GaAlO3 (C2/c), biaxially strained by +1.6% in the (001) plane by GGA-PBEsol → atomic volume 10 Å³/atom
Re2W2S5Te3 (P3m1) by r2SCAN+D3(BJ) → E_form -0.4 eV per atom
C38H40Cl6N6O2S2 (P-1) by DD-r2SCANH → computed minimum direct band gap 1.275 eV
C3H5NTe2 (P-1) by r2SCAN+D3(BJ) → atomic volume 15 Å³/atom
TaScS4 (P2/m), biaxially strained by +0.8% in the (100) plane by HSE06+D3 → longest Ta–neighbour distance in the first coordination sphere 2.470 angstrom, relative change in the (100) interplanar spacing -0.277 %
Cd3SeTe2 (I4/mmm) by HSE06 hybrid DFT → computed electronic band gap 0.0 eV
CoPtPdNi5 (P4/mmm) by MS0 → electronic DOS in a window of about ±0.2 eV centered on the Fermi energy 0.896 states/eV per atom, electron spin polarization in an energy window around EF -61.34 %, highest spin moment of any atom 2.015 μB
Ti2TaV3C4 (P-3m1) by GGA-PBEsol → E_form -0.5 eV per atom